DFT results

| Formula | System | Theory | Remark | Result |
|---|---|---|---|---|
| otherwise clean InP(110) | reaction H2(g) + CH3* → H* + CH4(g) (exchange with a surface group; the molecule's H atom bonds to the surface group's C atom, and the rest of the molecule stays on the surface) at a surface In atom, a neighbouring P bears H, 1.47 nm² cell | ωB97M-V//r2SCAN+rVV10 | not checked against measurements | activation barrier relative to the adsorbed state 1.54 eV; transition-state energy relative to the separated reactants 1.41 eV; backward barrier from the adsorbed products 1.76 eV; ΔE‡_overall, largest rise from any state to a subsequent one, desorption step included 1.54 eV |
| clean AlN(000-1)-(2×2) with Al adatoms | reaction Al(CH3)3(g) → Al(CH3)2* + CH3* (dissociative adsorption; Al(CH3)2 goes to the N rest atom and CH3 to the Al adatom) at an adatom and the nearest rest atom (bare Al and bare N), A = 1.00 nm² per surface cell | r2SCAN+rVV10 | this method missed its lab check on barriers | activation barrier relative to the adsorbed state 0.07 eV; transition-state energy relative to the separated reactants -3.49 eV |
| clean (100) surface of TaC | etch step HF(g) → F (on 1 Ta) + H (on 1 C) (HF breaking its H-F bond), surface area of 1.29 nm² per cell | r2SCAN+rVV10 | not checked against measurements | activation barrier relative to the adsorbed state 0.05 eV; transition-state energy relative to the separated reactants -0.50 eV; activation energy of the reverse reaction 0.92 eV |
| adsorbate-free TiN(100) | reaction H2S → SH* + H* (dissociative adsorption), A = 1.16 nm² per surface cell | r2SCAN+rVV10 | this method missed its lab check on barriers; its electronic state is in doubt | activation barrier relative to the adsorbed state 0.16 eV; transition-state energy relative to the separated reactants -0.42 eV; activation energy of the reverse reaction 0.40 eV |